crystal & symmetry & method & bulk modulus K [GPa] \\
\hline
HgLi$_2$Br$_4$ & Fd$\bar{3}$m & r²SCAN+rVV10 & 30 \\
CaMg2Ni9 & R-3m & DFT-r2SCAN & 137 \\